m-HfO₂, S(O)-Ti(Hf) pair, charge -2, spin 1, on the O site with 3 Hf at a mean 2.08 Å, about C1 symmetry, nucleus: Ti with 6 O at 2.16 to 2.31 Å and 1 S at 2.33 Å, part of the defect and with the most spin | DD-PBE0 on HSE06 geometries (remark: transition-metal guests' couplings missed their lab check; much of the isotropic part may be the PAW potential's error; the orbital term is left out, and may be large) | isotropic hyperfine parameter a for ⁴⁷Ti 35.4 MHz
tetragonal SrTiO3 (I4/mcm), Os on Ti's site, charge -1, spin 1/2, about C4h symmetry, nucleus: Ti with 6 O at 1.90 to 1.99 Å, 3.89 Å from the atom with the most spin, mean of 4 alike | DD-PBE0 on HSE06 geometries (remark: hardly checked against measurements for such a metal; some of the distortion may be the host's own) | isotropic hyperfine parameter a for ⁴⁷Ti 0.99 MHz | A_dip(⁴⁷Ti) (A∥ = A_iso + 2A_dip) 0.42 MHz